Simulation summary

The Cu–In complex (Cuᵢ–In_Hf) in monoclinic hafnium oxide (charge -1, spin 1/2, about C1 symmetry, nucleus: Hf with 7 O at 2.07 to 2.28 Å and 1 Cu at 2.69 Å, 2.69 Å from the atom with the most spin) was studied in DD-PBE0 on HSE06 geometries (remark: this charge is never the stable one), where its spin density integrated over the atom's Voronoi cell equals 0.097 electrons.

Fe on Si's site in 3C-SiC (F-43m) (3C polytype, charge +1, spin 1/2, about D2d symmetry, nucleus: Si with 4 C at 1.88 to 1.91 Å, 3.1 Å from the atom with the most spin, mean of 8 alike) was studied in r²SCAN on HSE06 geometries (remark: the ground state is unsure; may be spin-contaminated), where its spin density integrated over the atom's Voronoi cell equals 0.002 electrons.

Within HSE06, Ga on Si's site next to Te on Si's site in diamond cubic Si (Fd-3m) (charge 0, spin 1/2, about C3v symmetry, nucleus: Si with 4 Si at 2.35 to 2.36 Å, 5.77 Å from the atom with the most spin, mean of 3 alike) (remark: the cell is far too small for this state; sensitive to the k-mesh) is found to have a spin density integrated over the atom's Voronoi cell of 0.004 electrons and a spin-up minus spin-down s occupation in the atom's PAW sphere of 0.002 electrons.